Computed values

Within M08-HX, tetragonal In4P2AsSb (P-42m, No. 111) is found to have a calculated Eg^dir of 2.540 eV.

monoclinic InHOS (P2_1/m, No. 11) was studied in MACE-MPA-0 (machine-learned potential), where its ΔHf equals -1.08 eV per atom.

orthorhombic Ti-Fe-Co-Au compound TiFe2Co2Au (Imm2, No. 44) was studied in MACE-MPA-0 (machine-learned potential), where its vt (polycrystal) equals 2.713 km/s and its Debye characteristic temperature from elastic data equals 384.2 K.

Within GFN1-xTB (tight binding), cubic nickel silicide Ni3Si (Pm-3m, No. 221) (+2% uniaxial strain along [110]) is found to have a volume of 12.7 A^3/atom.

Within hybrid DFT (HSE06), C49 HfSi2 (+0.5% biaxial strain in the (010) plane) (remark: without LO-TO splitting) is found to have a highest phonon wavenumber at q = 0 (without LO–TO splitting) of 443 1/cm.

wurtzite MgSe (-0.75% biaxial strain in the (11-20) plane) was studied in DFT (r2SCAN), where its volume equals 26.1 A^3/atom.

Within LAK, rhombohedral Al5As2Bi3 (R3m, No. 160) (on the lattice of Al5As2Sb3) is found to have a calculated band-gap energy of 0.40 eV.

Rh3Pd3Zn3InGa2 (Cmm2) was studied in WC, where its electronic DOS in a window of about ±0.4 eV centered on the Fermi energy equals 0.356 states/eV per atom.

Within DFT (PBEsol), rhombohedral Hf3Ge3N8 (R-3m, No. 166) (remark: doubtful: two programs disagree under PBEsol) is found to have a ΔHf of -0.72 eV per atom.

Within DFT (LDA), tetragonal Pt-Au-Zn compound PtAu2Zn3 (P4/mmm, No. 123) is found to have a volume of 14.5 A^3/atom.

Within DFT (PBEsol), cubic manganese zinc selenide MnZn3Se4 (P-43m, No. 215) is found to have a Γ-point frequency of the computational cell's topmost phonon branch of 248.3 1/cm, a largest on-site spin moment of 4.021 Bohr magnetons, a polycrystalline Poisson's ratio ν (Hill average) of 0.225, an aggregate compressional wave velocity VP of 3.481 km/s, a vt (polycrystal) of 2.074 km/s and a Debye characteristic temperature from elastic data of 242.0 K.

Within DFT (PBEsol), rhombohedral BaSiO3 (R-3m, No. 166) (-1.5% uniaxial strain along [1-100]) is found to have an E(ε) − E(0) of 1.986 meV/atom and a uniaxial normal stress (compression negative) of -3.669 GPa.

RbNa2SbSeS3 (Cm) (on the lattice of CsNa2SbSeS3) was studied in DFT (r2SCAN), where its calculated Eg^dir equals 2.495 eV.

Within DFT (LDA), L12 Pt3Ag (+1.6% uniaxial strain along [001]) is found to have an electronic DOS in a window of about ±0.2 eV centered on the Fermi energy of 0.886 states/eV per atom, a Fermi-surface average of vF of 4.425 10⁵ m/s, an E(ε) − E(0) of 1.356 meV/atom and a uniaxial normal stress (compression negative) of 2.019 GPa.

orthorhombic Cd2Cl3Br (Pmm2, No. 25) was studied in DFT (LDA), where its volume equals 24.5 A^3/atom.

Sc2ZnSb (Amm2) was studied in hybrid DFT (HSE06), where its calculated band-gap energy equals 0.00 eV.